First-principles data

amorphous InGaZnO<sub>4</sub>, O atom (bonded to 1 In and 2 Ga at 1.86 to 2.15 Å), defect-free, quenched sample 3; HSE06 on r2SCAN geometries (remark: such values missed their lab check; a learned potential made the glass; the sign means little, as η is near 1); ¹⁷O QCC (C_Q): -4.31 MHz
amorphous Ga<sub>2</sub>O<sub>3</sub>, O atom (bonded to 3 Ga; 2.88 Å from the defect) at interstitial H (charge +1; as a hydroxyl; nearest metals Ga at 2.3 Å, Ga at 2.4 Å, Ga at 2.4 Å, Ga at 2.8 Å and Ga at 3.0 Å); r2SCAN (remark: such values missed their lab check; a learned potential made the glass); ¹⁷O QCC (C_Q): 4.28 MHz; EFG asymmetry parameter η: 0.45
amorphous mixed oxide of indium, gallium and zinc in the atomic proportions 2:1:1, O atom (bonded to 4 In; 3.47 Å from the defect) at an O vacancy holding one H (charge -1; as H on metal; the missing O was bonded to 3 In and 1 Ga; nearest metals In at 1.8 Å, In at 2.4 Å, Ga at 2.6 Å, In at 3.5 Å and In at 3.6 Å); r2SCAN (remark: such values missed their lab check; a learned potential made the glass; it may ionize in a larger cell; metals trap two of the electrons, and in HSE06 such forms are almost never as stable as charge +1; includes a lasting rearrangement of the glass); ¹⁷O QCC (C_Q): 4.08 MHz; EFG asymmetry parameter η: 0.24
amorphous mixed oxide of indium, gallium and zinc in the atomic proportions 4:2:3, O atom (bonded to 4 In; 2.54 Å from the defect) at interstitial H (charge -1; as H on metal; nearest metals Zn at 1.7 Å, In at 2.0 Å, Ga at 2.5 Å, Zn at 3.0 Å and In at 3.1 Å); LAK on r2SCAN geometries (remark: such values missed their lab check; a learned potential made the glass; usually not the lowest form at this charge; includes a lasting rearrangement of the glass); ¹⁷O QCC (C_Q): 2.00 MHz
amorphous mixed oxide of indium, gallium and zinc in the atomic proportions 1:1:2, O atom (bonded to 1 Ga and 3 Zn; 3.88 Å from the defect) at an O vacancy (charge 0; the missing O was bonded to 1 Ga and 3 Zn; nearest metals Ga at 1.4 Å, Zn at 1.7 Å, Zn at 2.0 Å, Zn at 2.2 Å and In at 2.9 Å); r2SCAN (remark: such values missed their lab check; a learned potential made the glass); ¹⁷O QCC (C_Q): -2.66 MHz; EFG asymmetry parameter η: 0.75
amorphous In-Zn oxide (In:Zn = 2:1), O atom (bonded to 3 In and 1 Zn; 2.00 Å from the defect) at an O vacancy (charge +2; the missing O was bonded to 3 In and 1 Zn; nearest metals In at 2.1 Å, In at 2.2 Å, Zn at 2.3 Å, In at 2.7 Å and Zn at 3.2 Å); r2SCAN (remark: such values missed their lab check; a learned potential made the glass; includes a lasting rearrangement of the glass); ¹⁷O QCC (C_Q): -1.56 MHz; EFG asymmetry parameter η: 0.40
amorphous In-Ga-Zn oxide (In:Ga:Zn = 1:1:4), O atom (bonded to 1 In and 3 Zn; 3.63 Å from the defect) at an O vacancy (charge +2; the missing O was bonded to 1 In, 1 Ga and 1 Zn; nearest metals In at 2.3 Å, Zn at 2.5 Å, Ga at 2.7 Å, In at 3.4 Å and In at 3.5 Å); LAK on r2SCAN geometries (remark: such values missed their lab check; a learned potential made the glass); ¹⁷O QCC (C_Q): 2.85 MHz
amorphous mixed oxide of indium, gallium and zinc in the atomic proportions 4:1:1, O atom (bonded to 2 In, 1 Ga and 1 Zn at 2.00 to 2.30 Å), defect-free, quenched sample 3; LAK on r2SCAN geometries (remark: such values missed their lab check; a learned potential made the glass); ¹⁷O QCC (C_Q): 1.56 MHz
amorphous In-Zn mixed oxide with a molar In-to-Zn ratio of 1:2, O atom (bonded to 1 In and 2 Zn; 2.69 Å from the defect) at interstitial H (charge -1; as a hydroxyl; nearest metals Zn at 2.3 Å, Zn at 2.6 Å, Zn at 2.6 Å, Zn at 2.6 Å and Zn at 2.7 Å); r2SCAN (remark: such values missed their lab check; a learned potential made the glass; it may ionize in a larger cell; metals trap two of the electrons, and in HSE06 such forms are almost never as stable as charge +1); ¹⁷O QCC (C_Q): 3.72 MHz; EFG asymmetry parameter η: 0.47
amorphous Ga-Zn mixed oxide with a molar Ga-to-Zn ratio of 2:1, O atom (bonded to 2 Ga and 1 Zn; 3.10 Å from the defect) at interstitial H (charge +1; as a hydroxyl; nearest metals Ga at 2.4 Å, Zn at 2.5 Å, Ga at 2.7 Å, Ga at 2.8 Å and Zn at 2.8 Å); LAK on r2SCAN geometries (remark: such values missed their lab check; a learned potential made the glass); ¹⁷O QCC (C_Q): 5.03 MHz
amorphous In-Ga-Zn oxide (In:Ga:Zn = 1:3:2), O atom (neighbours Ga at 1.86 Å (which has 5 O), Zn at 2.00 Å (5 O), In at 2.20 Å (6 O), Zn at 2.40 Å (4 O); 2.91 Å from the defect) at interstitial H (charge -1; as H on metal; nearest metals Zn at 1.6 Å, Ga at 2.2 Å, Zn at 2.7 Å, Ga at 2.9 Å and In at 3.0 Å); r2SCAN (remark: such values missed their lab check; a learned potential made the glass; usually not the lowest form at this charge); ¹⁷O QCC (C_Q): 3.83 MHz; EFG asymmetry parameter η: 0.47
amorphous In-Zn mixed oxide with a molar In-to-Zn ratio of 1:1, O atom (bonded to 4 Zn at 1.88 to 1.99 Å), defect-free, quenched sample 3; LAK on r2SCAN geometries (remark: such values missed their lab check; a learned potential made the glass); ¹⁷O QCC (C_Q): 1.60 MHz